Computed values

amorphous Al0.8Be0.2O1.4 on GaN / r2SCAN with hybrid band edges (remark: a learned potential made the glass) / hole barrier 1.36 eV
Al₀.₁₈₇₅Ga₀.₈₁₂₅N/Al₀.₃₁₂₅Ga₀.₆₈₇₅N heterojunction, strained to GaN (0001) / HSE06 + SOC / electron barrier from the first layer into the second 0.141 eV / calculated first layer's gap 3.57 eV / calculated second layer's gap 3.80 eV
zinc-blende CdS (F-43m) / r²SCAN / shear modulus 17 GPa / Young's modulus 47 GPa [observed: CdS (hexagonal, P63mc): shear modulus = 15 GPa (293 K, polycrystal average from single-crystal data), Young's modulus = 42 GPa (polycrystal, 293 K)]
amorphous Ta₀.₈La₀.₂O₂.₃/4H-SiC heterojunction / r2SCAN with hybrid band edges (remark: a learned potential made the glass; this method failed a lab check: barrier for electrons) / electron barrier 0.462 eV